Calculated properties

Formula & Case & Theory & Remark & Result \\
\hline
gas-phase reaction Al(CH3)3 + Si(OCH3)(OSiH3)3 → Al(OSi(OSiH3)3)(CH3)2 + C2H6 & second reactant: a molecular model of a methoxy group; surface modeled: silica & transition-state theory with Eckart tunneling on PBE0-D3(BJ)//ωB97X-D3(BJ) & not checked against measurements & log₁₀ of the rate coefficient in cm³ molecule⁻¹ s⁻¹ at 100 °C in the high-pressure limit -39.4; log₁₀ of the rate coefficient in cm³ molecule⁻¹ s⁻¹ at 200 °C in the high-pressure limit -34.4; log₁₀ of the rate coefficient in cm³ molecule⁻¹ s⁻¹ at 300 °C in the high-pressure limit -31.1; log₁₀ of the rate coefficient in cm³ molecule⁻¹ s⁻¹ at 400 °C in the high-pressure limit -28.7 \\
amorphous indium gallium zinc oxide with an atomic ratio of In:Ga:Zn = 3:1:1 & Ga atom (bonded to 4 O; 3.75 Å from the defect) at an O vacancy holding two H (charge +2; as one H on metal and a hydroxyl; the missing O was bonded to 3 In and 1 Ga; nearest metals Ga at 1.7 Å, In at 2.3 Å, In at 2.6 Å, In at 2.9 Å and In at 3.3 Å) & LAK on r2SCAN geometries & such values missed their lab check; a learned potential made the glass & ⁷¹Ga quadrupolar coupling constant C_Q 14.5 MHz \\
zinc blende indium phosphide & Si–vacancy defect pair (Si$_{In}$–V$_{In}$), charge -2, Cs symmetry, local vibrational mode: the 2nd highest of 6 found about its light atoms & r²SCAN & further local modes may be missing & ²⁸Si→³⁰Si isotope shift of the harmonic frequency for the defect's Si atom -7.5 cm-1 \\
Si$_2$H$_6$ on F-terminated monoclinic HfO$_2$($\bar{1}$11), 18.3 F per nm² & intact molecule, surface coverage 0.76 nm^-2 & rev-vdW-DF2//r2SCAN+rVV10 & not checked against measurements; the surface is metastable, as it has a lower form & adsorption energy (negative if bound) -0.33 eV \\